DFT results

When TiCo2Se3 (P2_1/m) is calculated with PBEsol+DMFT, the max. long-lived d moment (PM state) is 1.164 μ_B, the largest instantaneous d-shell magnetic moment is 1.720 μ_B and the quasiparticle mass enhancement is 2.906. We ran HSE06 on a (110) film of Ti3WIr2 (about 9 Å thick ({110} on the underlying cubic axes), with Co for the outermost Ir) and found that its workfunction is 4.41 eV. We ran PBEsol on Hg substituting for Na (site 1 of 2) in Na2LiIrCl6 (R3) (1 in 8) and found that its total spin magnetic moment of the cell is 1 μ_B and its maximum local spin moment is 0.316 μ_B. When Ti2Fe3Pt4 (001) (C2/m) (7.7 Å film) is calculated with r²SCAN (remark: doubtful), the average DOS within approximately ±0.2 eV of the Fermi level is 0.765 states/eV per atom, the spin polarization P close to the Fermi level is -36.91 % and the maximum local spin moment is 3.344 μ_B. We ran r²SCAN on Pt substituting for Rh in a sheet of RhAlCl6 (1 in 4) and found that its unit-cell parameter a is 6.011 Å, its vertical height h between the lowest and highest atoms is 3.030 Å, its average distance from the dopant site to its 6 nearest neighbors is 2.427 Å and its ΔA_atom/A_atom is 0.938 %. We ran HISS on the (11-20) surface of RbLi2BiCl6 (R-3) (9.9 Å film) and found that its CBM depth below vacuum is 3.29 eV. We ran r²SCAN+D3(BJ)+SOC on YScAu2Ge2 (11-20) (P3m1) (6.5 Å film) (remark: doubtful: it includes the strain energy of another functional's geometry) and found that its surface formation energy is 1.71 J m⁻². We ran HSE06 on a substitutional In impurity at the Ge site (In_Ge) (site 1 of 3) in ordered Sn0.125Ge0.875 (R3) (1 in 28) and found that its substitution energy E_sub is 0.36 eV. When the (110) surface of Ga2GeTe (I-42d) (8.4 Å film) is calculated with LDA (remark: doubtful: it includes the strain energy of another functional's geometry), the surface formation energy is 0.67 J m⁻². We ran HSE06 on the (110) surface of InCu3O2 (Cmce) (4.6 Å film) and found that its calculated lowest direct band-gap energy E_dir is 1.983 eV. When ZrNi2Sb (P6_3/mmc) is calculated with r²SCAN, the unit-cell parameter a is 4.196 Å and the c-axis length is 8.292 Å. When FeCoPt2 (010) (Cm) (5.4 Å film) is calculated with r²SCAN, the magnetic moment is 1.54 μ_B/atom. We ran PET-OMat-S (machine-learned potential) on Pb4Cd2S3Se3 (C2/m) (remark: without LO-TO splitting) and found that its highest-frequency Γ mode without LO–TO splitting is 199 cm^-1. We ran mBEEF on a substitutional Mn impurity at the Ta site (Mn_Ta) in Ta3Ir (Pm-3n) (1 in 24) and found that its average DOS within approximately ±0.4 eV of the Fermi level is 0.570 states/eV per atom, its spin polarization P close to the Fermi level is 7.24 %, its total spin magnetic moment of the cell is 2.09 μ_B and its maximum local spin moment is 3.067 μ_B. We ran LDA on the (010) surface of GaAl2PSb2 (Cm) (6.3 Å film) and found that its CBM depth below vacuum is 4.96 eV. When stannite Cu2ZnSiTe4 is calculated with SOGGA11-X, the calculated largest eigenvalue gap in the neighborhood of the Fermi level is 2.688 eV and the calculated energy of the lowest unoccupied state relative to the highest occupied state is 2.688 eV. As measured, it has a band gap of 1.47 eV (stannite, 300 K, direct). When Sr4Mg3 (I4/mmm) is calculated with LDA, the calculated band gap is 0.00 eV. When rock-salt hafnium monocarbide (Fm-3m) is calculated with LDA, the average DOS within approximately ±0.4 eV of the Fermi level is 0.146 states/eV per atom. We ran PET-OMat-S (machine-learned potential) on EuAl2Ge2 (11-20) (P-3m1) (6.3 Å film) and found that its surface formation energy is 0.78 J m⁻². When WMo2Cr (110) (P4mm) (8.7 Å film) is calculated with r²SCAN+rVV10, the average DOS within approximately ±0.2 eV of the Fermi level is 0.804 states/eV per atom. We ran PBEsol on LaRhGe (C2/m) (remark: without LO-TO splitting) and found that its highest-frequency Γ mode without LO–TO splitting is 267 cm^-1. We ran PBEsol on a neutral O vacancy (site 2 of 8) in MgZn7O8 (R3m) (48-atom cell, from the pure elements) and found that its formation enthalpy is 3.77 eV. When a (11-20)-oriented film of BaAlSnH (about 11 Å thick (on the ordered crystal's own axes), with F for the outermost H) is calculated with r²SCAN, the CBM depth below vacuum is 3.34 eV. We ran HSE06 on the (010) surface of PtAg (Pmmn) (11.8 Å film) (remark: doubtful: the cells may differ in a second way, such as a distortion that only some of them made, so their differences needn't come from the stated change) and found that its average DOS within approximately ±0.2 eV of the Fermi level is 0.368 states/eV per atom. We ran r²SCAN on Li4Tl2Al2SeS7 (P1) and found that its orientationally averaged effective hole mass (harmonic average) is 0.719 mₑ. We ran r²SCAN+D3(BJ)-ATM on V substituting for Si in Hf2GeSiO8 (Cmm2) (1 in 4) and found that its substitution energy E_sub is 0.29 eV. When Hf3PtAl3Ge2 (10-10) (P-62m) (17.6 Å film) is calculated with SG4, the calculated band gap is 0.00 eV. We ran SCAN+rVV10 on a (0001)-oriented film of Mg3La (about 8 Å thick, with Sc for the outermost La) and found that its workfunction is 3.76 eV. When Mn7RuN8 (Fmmm) (close pair) is calculated with r²SCAN (remark: not the ground state; doubtful), the pair interaction energy (negative = attractive) is -0.023 eV. We ran LDA on CdHgOSe (100) (Pca2_1) (13.4 Å film) (remark: doubtful: it includes the strain energy of another functional's geometry) and found that its surface formation energy is 0.49 J m⁻². When Pd2Cu2Ag3 (Cm) is calculated with EAM (force field), the incompressibility is 137 GPa. When BaAg2VSeS3 (P1) is calculated with PBEsol, the formation energy per atom is -0.84 eV atom⁻¹.